Simulation summary

We ran TPSS on fcc Ti and found that its density of states within about 0.2 eV of the Fermi level is 1.680 states/eV per atom and its mean Fermi velocity is 3.344 10⁵ m/s.
When VPt3 (space group Pm-3m) is calculated with GGA-PBEsol, the density of states within about 0.2 eV of the Fermi level is 1.065 states/eV per atom, the spin polarisation near the Fermi level is 74.41 %, the shear modulus (Hill average) is 123.9 GPa, the Young's modulus (Hill average) is 323.1 GPa, the elastic constant C11 is 392.1 GPa and the elastic constant C12 is 214.6 GPa.
We ran GGA-PBEsol on GeSi2C2Sn (space group Cm) (uniaxial [001] strain of -3%, laterally clamped) and found that its density of states within about 0.2 eV of the Fermi level is 0.093 states/eV per atom, its energy relative to the unstrained cell is 9.422 meV/atom and its uniaxial stress, positive in tension is -6.682 GPa.
When 2H-Ag is calculated with revPBE+D3(BJ), the density of states within about 0.2 eV of the Fermi level is 0.276 states/eV per atom and the mean Fermi velocity is 13.50 10⁵ m/s.
We ran SCAN on TiGe (space group Fm-3m) and found that its density of states within about 0.2 eV of the Fermi level is 0.261 states/eV per atom and its mean Fermi velocity is 3.860 10⁵ m/s.
When TaWCo6 (space group P-6m2) (+1.5% biaxial strain in the (11-20) plane, other dimensions held) is calculated with AM05, the density of states within about 0.2 eV of the Fermi level is 1.024 states/eV per atom.
We ran optB88-vdW on purple plague (AuAl2) (uniaxial strain ∥ [111]: -1%) and found that its density of states within about 0.2 eV of the Fermi level is 0.312 states/eV per atom, its mean Fermi velocity is 10.90 10⁵ m/s, its energy relative to the unstrained cell is 0.811 meV/atom and its uniaxial stress, positive in tension is -1.284 GPa.
When CoNiCuAl3 (space group Amm2) is calculated with GGA-PBEsol, the density of states within about 0.2 eV of the Fermi level is 0.441 states/eV per atom.
We ran GGA-PBEsol on AgSn (space group R-3m) and found that its density of states within about 0.2 eV of the Fermi level is 0.330 states/eV per atom and its energy relative to the P3m1 structure is -48.33 meV/atom.
We ran WC on MoSn (space group P2_13) and found that its density of states within about 0.2 eV of the Fermi level is 0.959 states/eV per atom.
When TaNbCN (space group P3m1) (+1% biaxial strain in the (0001) plane) is calculated with MS2, the density of states within about 0.2 eV of the Fermi level is 0.424 states/eV per atom and the mean Fermi velocity is 4.558 10⁵ m/s.
We ran DFT-LDA on AlAgCu (space group Imma) (in the unit cell of MgAgCu) and found that its density of states within about 0.2 eV of the Fermi level is 0.302 states/eV per atom.
We ran GGA-PBEsol on La2NiSnO6 (space group P4/mmm) and found that its density of states within about 0.2 eV of the Fermi level is 0.150 states/eV per atom and its spin polarisation near the Fermi level is 4.20 %.
We ran LAK on Pb2C (space group Imm2) (pressurized to 4 GPa) and found that its density of states within about 0.2 eV of the Fermi level is 0.257 states/eV per atom.
When InNiPdSn (space group P3m1) (in the unit cell of AgNiPdSn) is calculated with GGA-PBEsol, the density of states within about 0.2 eV of the Fermi level is 0.592 states/eV per atom and the mean Fermi velocity is 4.717 10⁵ m/s.
We ran r²SCAN on Hf5AlSiC3 (space group R3m) and found that its density of states within about 0.2 eV of the Fermi level is 0.304 states/eV per atom.
We ran DFT-LDA on Ta2WPtSi4 (space group Pm) and found that its density of states within about 0.2 eV of the Fermi level is 0.595 states/eV per atom.
We ran DFT-LDA on MnZn (space group Pm-3m) and found that its density of states within about 0.2 eV of the Fermi level is 0.652 states/eV per atom, its mean Fermi velocity is 2.696 10⁵ m/s, its spin polarisation near the Fermi level is -58.36 %, its shear modulus (Hill average) is 47.23 GPa, its Young's modulus (Hill average) is 129.0 GPa and its elastic constant C11 is 167.2 GPa.
We ran GGA-PBEsol on MgAg2 (space group Fd-3m) (in the unit cell of MgCu2) and found that its density of states within about 0.2 eV of the Fermi level is 0.423 states/eV per atom.
When AuAl2Bi2 (space group C2/c) (+0.5% uniaxial strain along [001]) is calculated with GGA-PBEsol, the density of states within about 0.2 eV of the Fermi level is 0.361 states/eV per atom, the energy relative to the unstrained cell is 0.249 meV/atom and the uniaxial stress, positive in tension is 0.400 GPa.
We ran GGA-PBE on Ba2CrMnO6 (space group P-3m1) (biaxially strained by +2% in the (0001) plane, cell otherwise fixed) and found that its density of states within about 0.2 eV of the Fermi level is 0.466 states/eV per atom, its spin polarisation near the Fermi level is 78.52 %, its largest spin moment on one atom is 2.252 μB, its energy relative to the unstrained cell is 6.346 meV/atom and its mean in-plane stress, positive in tension is 3.705 GPa.
We ran WC on Li2NiCuO4 (space group I-4m2) and found that its density of states within about 0.2 eV of the Fermi level is 0.330 states/eV per atom.
We ran GGA-PBEsol on Co3NiSi4 (space group R3) (+0.75% biaxial strain in the (0001) plane) and found that its density of states within about 0.2 eV of the Fermi level is 0.389 states/eV per atom, its energy relative to the unstrained cell is 1.559 meV/atom and its mean in-plane stress, positive in tension is 3.168 GPa.
When AgNi2Al (space group P3m1) is calculated with GGA-PBE, the density of states within about 0.2 eV of the Fermi level is 0.967 states/eV per atom, the mean Fermi velocity is 2.514 10⁵ m/s, the spin polarisation near the Fermi level is -36.55 % and the largest spin moment on one atom is 0.353 μB.
When KLaPbNbO6 (space group F-43m) (at 2.5 GPa) is calculated with r2SCAN+rVV10 (remark: doubtful), the density of states within about 0.2 eV of the Fermi level is 0.455 states/eV per atom.
We ran GGA-PBE on Cu3Sb2P4 (space group P-43m) and found that its density of states within about 0.2 eV of the Fermi level is 0.518 states/eV per atom.
We ran GGA-PBE on antiperovskite Fe3RhN (-0.5% (001) biaxial strain) (remark: doubtful) and found that its density of states within about 0.2 eV of the Fermi level is 0.802 states/eV per atom and its spin polarisation near the Fermi level is -50.28 %.
When CoPt2Si6 (space group I4/mmm) (+4.5% [100]/[001] shear strain) is calculated with GGA-PBE, the density of states within about 0.2 eV of the Fermi level is 0.176 states/eV per atom, the energy relative to the unstrained cell is 4.832 meV/atom and the shear stress is 2.266 GPa.
We ran GGA-PBEsol on Ni2GeSi (space group Pmn2_1) (in the unit cell of Pd2GeSi) and found that its density of states within about 0.2 eV of the Fermi level is 0.415 states/eV per atom.
We ran WC+SOC on LiInPtSn (space group F-43m) and found that its density of states within about 0.2 eV of the Fermi level is 0.279 states/eV per atom and its mean Fermi velocity is 7.876 10⁵ m/s.
We ran GFN1-xTB (tight binding) on Ge4PbC3 (space group P3m1) (on the lattice of Ge4SnC3) and found that its density of states within about 0.2 eV of the Fermi level is 0.135 states/eV per atom.
We ran rSCAN on InN (space group P-6m2) (remark: doubtful) and found that its density of states within about 0.2 eV of the Fermi level is 0.083 states/eV per atom.